Calculated properties

elementary step HCOOH* → CHOH* + O* on N(CH₃)₂-covered Mo(321) with 3.6 preadsorbed N(CH₃)₂ per nm², 1.11 nm² cell | rev-vdW-DF2 (remark: this method missed its lab check on clean surfaces' barriers; an adsorbed state may be short-lived) | activation barrier for the back reaction starting from separately adsorbed products: 1.43 eV